Calculated properties

formula	symmetry	theory	result
PbSb₂S₄	R-3m, #166	rev-vdW-DF2	elastic stiffness coefficient c13 23.12 GPa; elastic stiffness coefficient c33 44.01 GPa; elastic stiffness coefficient c44 26.32 GPa; isotropic Poisson ratio (VRH) 0.238
Y4AsN2Se	P2/m	PET-MAD-S 1.6 (machine-learned potential)	bulk modulus 106 GPa